clean (100)-oriented TiN surface, reaction [C2H6N]* + Ru(cymene)(chd) → [C2H6N]Ru(cymene)* + chd (Ru(cymene)(chd) = (1,3-cyclohexadiene)(p-cymene)ruthenium) at a full inhibitor layer of bis(dimethylamino)dimethylsilane (bound by SiMe2(NMe2)2 → SiC4H12N* + C2H6N*; 1.1 per nm²), 1.78 nm² slab cell, gas phase at 10 Pa
functional: transition-state theory on optB88-vdW//r2SCAN+rVV10
remark: not checked against measurements; from a constrained structure, not a true saddle; with estimated vibrations
log10(k/s⁻¹) from the adsorbed state at 250 °C: -13.9

bare W(110), reaction Si(OH)(OtBu)3 → Si(OtBu)3* + OH* (Si(OH)(OtBu)3 = tris(tert-butoxy)(hydroxy)silane) at a full inhibitor layer of (dimethylamino)trimethylsilane (bound by SiMe3(NMe2) → SiC5H14N* + ½ H2; 2.0 per nm²), 1.48 nm² cell, gas at 10 Pa
functional: transition-state theory on optB88-vdW//r2SCAN+rVV10
remark: not checked against measurements; a product has no bond to the surface, and might desorb; an unconfirmed saddle; its electronic state is in doubt; other bonds change too; with estimated vibrations
log10 of the rate constant of the reverse reaction in s⁻¹ at 250 °C: -15.9

methylated amorphous SiO2 (a model of SiOCH), with 2.8 Si-CH3 and 1.4 OH per nm², carrying the product of O-H* + Mo(cht)(CO)3 → O-Mo(CO)3(cht·H)*, reaction Mo(CO)3(cht·H)* + H2 → MoH(CO)3(cht·H)* + H* (with that H on an atom that held the fragment), 1.45 nm² slab cell, gas phase at 10 Pa
functional: transition-state theory on HSE06-D3(BJ)//r2SCAN+rVV10
remark: not checked against measurements; a by-product's leaving isn't counted; a higher saddle may lie on the way; a product has no bond to the surface, and might desorb; one patch of a glass that a learned potential made; other bonds change too; the precursor's own reaction is doubtful; the product can fall back, so it assumes a further step that takes 1 s; the slab may have a lower form; with estimated vibrations
log10 of the net turnover frequency in s⁻¹ at 150 °C, neglecting competing reactions: -12.7
log10 of the net turnover frequency in s⁻¹ at 250 °C, neglecting competing reactions: -12.6
log10 of the net turnover frequency in s⁻¹ at 350 °C, neglecting competing reactions: -12.5
log10 of the net turnover frequency in s⁻¹ at 450 °C, neglecting competing reactions: -12.4

Ru(0001) (clean surface), reaction AlH3(NMe3) → AlH2(NMe3)* + H* (AlH3(NMe3) = trihydrido(trimethylamine)aluminium) at a full inhibitor layer of butanethiol (bound by BuSH → C4H9S* + ½ H2; 5.7 per nm²), less one molecule per cell,, in-plane cell area 1.57 nm²
functional: rev-vdW-DF2//r2SCAN+rVV10
remark: not checked against measurements; other bonds change too
reaction energy to the adsorbed products, relative to the separated reactants: -1.67 eV

a-HfO2 (6.7 OH/nm²), reaction [C6H6N]* + Hf(OiPr)4 → OiPr* + [C6H6N]Hf(OiPr)3 (Hf(OiPr)4 = tetraisopropoxohafnium) at a full inhibitor layer of aniline (bound by aniline + OH* → C6H6N* + H2O; 4.2 per nm²), in-plane cell area 1.19 nm²
functional: HSE06-D3(BJ)//r2SCAN+rVV10
remark: not checked against measurements; crowded by its periodic images; from a constrained structure, not a true saddle; one patch of a glass that a learned potential made
E_a from the adsorbed state: 1.87 eV

Mo(110) (clean surface), reaction C6H17N2Si* → CH2* + C5H15N2Si* at a full inhibitor layer of bis(dimethylamino)dimethylsilane (bound by SiMe2(NMe2)2 → SiC6H17N2* + ½ H2; 2.0 per nm²), in-plane cell area 1.54 nm²
functional: r2SCAN+rVV10
remark: this method missed its lab check on layers' densities and losses
kinetic barrier: 0.24 eV

Cu(111) (clean surface), tricarbonyl(trimethylenemethane)ruthenium adsorbed on a full inhibitor layer of trichloro(propyl)silane (bound by Si(nPr)Cl3 → SiC3H7Cl2* + Cl*; 2.0 per nm²), less one molecule per cell,, in-plane cell area 1.48 nm²
functional: transition-state theory on rev-vdW-DF2//r2SCAN+rVV10
remark: not checked against measurements; with estimated vibrations
log10 of the rate coefficient for molecular desorption in s⁻¹ at 150 °C: 11.2
log10 of the rate coefficient for molecular desorption in s⁻¹ at 250 °C: 12.5